Calculated properties

r2SCAN+rVV10 predicts that a free-standing (110) slab of polar orthorhombic (Pca21) HfO2 with 8 cation layers (bulk polarization along c, pristine surfaces) (remark: the same calculation in HSE06 missed its lab check; the k-mesh can miss a band edge) has an ionization energy from the bulk VBM averaged over both surfaces of 6.24 eV.

one-shot HSE06 on r2SCAN+rVV10 orbitals and geometries predicts that a free-standing (001) slab of polar orthorhombic (Pca21) Hf0.5Zr0.5O2 with 6 cation layers (polar axis c, Hf and Zr in alternate planes, with 1 × (3 O replaced by 2 N) on each face per 26 Å² cell, faces named by its polarization as cut) (remark: not checked against measurements; the film left that phase as it relaxed, and what it became depends on the search; the k-mesh can miss a band edge) has an ionisation energy E_I on the P+ side of 7.27 eV, an IP on the negative side of the polarization of 7.05 eV, an electron affinity (EA) on the face with positive polarisation charge of 2.90 eV, an E_ea (negatively polarised face) of 2.68 eV and a calculated electronic band gap (counting any surface states) of 4.37 eV.

HSE06 on r2SCAN+rVV10 geometries predicts that a free-standing (010) film of 6 cation layers cut from monoclinic (P21/c) ZrO2 (with 3 H2O taken up on each face per 27 Å² cell) (remark: this method missed its lab check; some molecules are loosely bound and turn easily; sensitive to the arrangement of H; the k-mesh can miss a band edge) has an ionization energy from the bulk VBM averaged over both surfaces of 6.53 eV.